DFT results

| Crystal | Symmetry | System | Functional | Remark | Result |
|---|---|---|---|---|---|
| a-InGaZnO<sub>4</sub> (cooling rate 270 K/ps) | - | O atom (bonded to 1 In, 1 Ga and 1 Zn; 3.31 Å from the defect) at interstitial H (charge -1; as a hydroxyl; nearest metals Ga at 2.4 Å, In at 2.5 Å, Zn at 2.6 Å, In at 2.7 Å and Zn at 2.7 Å) | HSE06 on r2SCAN geometries | such values missed their lab check; a learned potential made the glass; it may ionize in a larger cell; metals trap two of the electrons, and in HSE06 such forms are almost never as stable as charge +1; includes a lasting rearrangement of the glass | electric quadrupole coupling constant C_Q of the O-17 nucleus 5.45 MHz |
| 4H-carborundum | - | point defect Ni<sub>i</sub>, 4H polytype, charge +2, spin 1, about C3v symmetry, nucleus: Si with 4 C at 1.79 to 1.98 Å and 1 Ni at 2.15 Å, 2.15 Å from the atom with the most spin, mean of 3 alike | PBEsol on HSE06 geometries | the isotropic part lacks core polarization | isotropic part of the ²⁹Si hyperfine tensor 1.88 MHz; b(²⁹Si) (A∥ = a + 2b) 0.98 MHz |
| Si(111), with one H on each top Si atom, then modified (H replaced by Cl: 2.6 per nm²) | - | recoil ejection of SiCl from the surface, kick along the outward normal to the group SiCl as a whole, which has 3 Si-Si bonds to the surface and whose Si lies 2.08 Å below the highest atom, 1.15 nm² cell at 0 K, one trajectory after a recoil of 9.603 eV | r2SCAN molecular dynamics | - | vertical displacement of SiCl at 124.17 fs 3.53 Å |
| Al<sub>3</sub>Hf | I4/mmm | D0₂₂ phase | r2SCAN + defect scattering theory | not checked against measurements; this defect holds the excess only below a site fraction of about 9e-05 at 400 °C; a host atom left its site as it relaxed; another form has nearly the same energy | residual resistivity per at.% excess Al (dilute limit, Al interstitials as the compensating defect) 22.6 μΩ·cm |
| gas-phase reaction Al(CH3CH(CH2)CH3)2(MeCp) → Al(CH3CH(CH2)CH3)(CH3CHCH2)(MeCp) + CH3 | - | - | r2SCAN-D4//PBE0-D3(BJ) | not checked against measurements | molar reaction enthalpy at 298 K 293.1 kJ mol⁻¹ |
| aqueous [TaO(OH)3(H2O)2] | - | octahedral, singlet | B3LYP-D4/C-PCM with 12 explicit outer waters | - | average Ta–O(oxo) bond length 1.792 Å; average Ta–O distance to the hydroxo ligands 1.976 Å; Ta–water bond distance (avg.) 2.311 Å; average number of hydrogen bonds donated to outer-sphere water molecules 6.5; average number of hydrogen bonds accepted from outer-sphere water molecules 5 |
| Cu<sub>2</sub>O(100) model of the Cu native oxide, with 5.6 bridging OH sites per nm² | - | reaction Hf(NMe2)4 → Hf(NMe2)3* + NMe2* (Hf(NMe2)4 = tetrakis(dimethylamido)hafnium) at a full inhibitor layer of acetic acid (bound by AcOH + OH* → C2H3O2* + H2O; 5.6 per nm²), less one molecule per cell,, 1.43 nm² periodic slab, gas held at 10 Pa | transition-state theory on r2SCAN+rVV10 | not checked against measurements; from a constrained structure, not a true saddle; the true top may be higher; with estimated vibrations | log10 of the frequency factor for reaction of the adsorbed molecule in s⁻¹ at 250 °C 13.1 |
| Hf<sub>0.5</sub>Zr<sub>0.5</sub>O<sub>2</sub>:(La,Ta) in the polar Pca2₁ phase, on 3.12% and 3.12% of cation sites respectively | - | 0 GPa, one Hf<sub>15</sub>Zr<sub>15</sub>LaTaO<sub>64</sub> quasirandom supercell, spatially uniform +P to −P switching, tetragonal pathway | r2SCAN | not checked against measurements | ΔE<sub>sw</sub> (switching barrier) 66.9 meV per formula unit; ΔE(reversed − initial), same dopant site occupancy -3.0 meV per formula unit; half the switched polarization along c 50.7 μC/cm2 |
| a 2-atom Au cluster on bare Ge(100), with buckled dimers (p(2×2)) | - | lowest form found, unreacted with the surface | rev-vdW-DF2 | the same calculation in r2SCAN+rVV10 missed its lab check; may include a change of the surface itself | binding energy per atom relative to isolated adatoms (positive = bound) 0.16 eV; adatom detachment energy (one atom, final state an isolated adatom) 0.32 eV; energy per atom above the bulk-metal reference 0.47 eV; cohesive energy per atom of the adsorbed cluster, including its bonding to the surface, vs. free atoms (positive = bound) 2.90 eV |
| gas-phase dissociative ionization e⁻ + BMeCl2 → BCl2 + CH3⁺ + 2 e⁻ | - | - | PBE0-D3(BJ)//ωB97X-D3(BJ) | not checked against measurements | thermochemical reaction threshold ΔE(0 K) 14.40 eV |
| the gas-phase dissociative electron attachment e⁻ + SnH2Et → SnHEt⁻ + H | - | - | PBE0-D3(BJ)//ωB97X-D3(BJ) | not checked against measurements | thermochemical reaction threshold ΔE(0 K) 0.98 eV |
| adsorbed CH<sub>3</sub>CH<sub>2</sub>CH<sub>3</sub> on Si-terminated NiSi<sub>2</sub>(111) | - | - | detailed balance with unit sticking on r2SCAN+rVV10//rev-vdW-DF2 | the same calculation in rev-vdW-DF2 missed its lab check on binding energies | log10 of the thermal desorption rate constant k<sub>des</sub> in s⁻¹ at 200 °C 12.5; log10 of the thermal desorption rate constant k<sub>des</sub> in s⁻¹ at 300 °C 12.9; log10 of the thermal desorption rate constant k<sub>des</sub> in s⁻¹ at 400 °C 13.1 |
| F-covered monoclinic HfO<sub>2</sub>(-111), 18.3 F atoms/nm² | - | reaction HfCl2* + F* + HCl(g) → HfCl3* + HF(g) at a top Hf atom (originally bonded to already come out onto the surface, 6.3 Å from its site, and has 6 F), reconstructed surface, 1.31 nm² cell | HSE06-D3(BJ)//r2SCAN+rVV10 | not checked against measurements; the surface has many rebuilt forms, and lower ones may exist; the surface is metastable, as it has a lower form | reaction energy ΔE for taking up the ligand 0.14 eV |
| α-cristobalite SiO<sub>2</sub> (101) with silanol number α<sub>OH</sub> = 4.9 nm⁻² (single silanols) | - | O atom (in C4H12NO3Si; bonded to C and O; accepting an H bond from O) of the adsorbed product of the step O-SiMe2(NMe2)* + O3 → O-SiMe(NMe2)(CH2-OOOH)* (earlier: SiMe2(NMe2)2 binds at O-H and loses NMe2 as HNMe2), adsorption density 0.61 nm⁻² | HSE06 ΔSCF on r2SCAN+rVV10 geometries | its lab check passed, but had no case like this; the product may have lower forms | binding energy E<sub>b</sub> of the oxygen 1s level with respect to the vacuum level of the surface without adsorbates (calibrated to one measured line) 539.47 eV; ΔBE(O 1s) vs. the substrate peak 1.52 eV |
| Ba<sub>3</sub>Rh<sub>4</sub>Ge<sub>16</sub> | I4/mmm | structure optimized with r2SCAN | PBEsol | - | mean Fermi velocity v<sub>F</sub> 4.19 ×10⁵ m/s |
| L12 Pt<sub>3</sub>Ag | Pm-3m | - | r2SCAN + Boltzmann transport | this method missed its lab check | EMFP at 295 K (ρλ product / phonon-limited resistivity) 7.67 nm; λ<sub>e</sub> (current-weighted, T = 295 K) 10.6 nm |
| V_S–O_S vacancy–substitution complex, coplanar, in isolated monolayer 2H-MoS<sub>2</sub> | - | - | r2SCAN+rVV10 | not checked against measurements | binding energy E<sub>b</sub> (neutral defects, > 0 is attractive) 0.03 eV |
| bare (111)-oriented rhodium surface | - | C atom (bonded to O and 2 C, and to Rh of the surface; C-O 1.36 Å, C-C 1.47 to 1.51 Å, C-surface Rh 2.16 Å) of intact adsorbed acetylacetone (enol), adsorption density 1.01 nm⁻² | r2SCAN+rVV10 | - | height above the topmost non-hydrogen atom of the adsorbate-free surface 2.1 Å |
| substitutional Rh at the Al site 2.2 Å below the Al/Ir-terminated IrAl(110) surface | - | - | RPBE on rescaled rev-vdW-DF2 geometries | the same calculation in rev-vdW-DF2 missed its lab check on pure metals | energy to replace one aluminum atom with rhodium using the elemental solids as reservoirs 2.94 eV; E<sub>segr</sub> from a like site at 4.4 Å depth to this site (negative if exothermic) -0.35 eV |
| gaseous GaCl2(dmp) | - | name: dichloro(3-dimethylaminopropyl)gallium | ωB97M-V//ωB97X-D3(BJ) | not checked against measurements | vertical ionisation energy (VIE) 9.55 eV; IE_ad 8.54 eV; adiabatic electron affinity (rearranged anion) 0.12 eV; anion vertical detachment energy (after anion rearrangement) 2.34 eV |
| aqueous reaction between H<sub>2</sub>O<sub>2</sub> and the [SiH<sub>2</sub>(OH)(BH<sub>3</sub>)]⁻ anion yielding H<sub>2</sub>O and [SiH<sub>2</sub>(OH)(OBH<sub>3</sub>)]⁻ | - | 1 M undissociated species in pure water, implicit solvent only | ωB97M-V/C-PCM//B3LYP-D4 | checked against only a few measurements | ΔG at 25 °C -475.6 kJ mol⁻¹ |
| bare RuAl(110) | - | C atom (in C2H5O; bonded to 2 H, O and C) of reacted Si(OEt)4 (split into C6H15O3Si (on Al and Ru) and C2H5O (on Al and Ru)), coverage 1.00 per nm² | RPBE ΔSCF on r2SCAN+rVV10 geometries | its lab check passed, but had no case like this; other products may be lower | C 1s XPS peak position on a Fermi-referenced binding-energy scale calibrated with one measured line 285.90 eV |
| the 180° domain wall on (31-40) in wurtzite AlN | - | an IDB* with a kink every 3½ cells, whose step moves those kinks, at -3% biaxial strain across the polar axis | HSE06 on r2SCAN+rVV10 geometries | not checked against measurements | E<sub>DW</sub> 315.8 mJ/m²; DW migration barrier (whole wall, one step) 199.2 mJ/m² |
| GaAs | F-43m | under a constant hydrostatic tension of 2 GPa, in tension along [100], other stresses relaxed, stress and strain counted from the hydrostatic state | r2SCAN | - | transverse strain along [010] at 1% tensile strain -0.3 %; transverse strain along [010] at 2.5% tensile strain -0.7 %; transverse strain along [010] at 5% tensile strain -1.2 %; transverse strain along [010] at 7.5% tensile strain -1.7 %; transverse strain along [010] at 10% tensile strain -2.1 %; transverse strain along [010] at 12.5% tensile strain -2.5 % |